Within PBEsol, CsAgSe (P63/mmc) (remark: doubtful: the gap is so narrow that the bands may be inverted) is found to have a hole mass (harmonic mean over directions) of 0.089 m_e.

Sr6Te3S2Se (C2) was studied in optB88-vdW, where its hole mass (harmonic mean over directions) equals 0.398 m_e.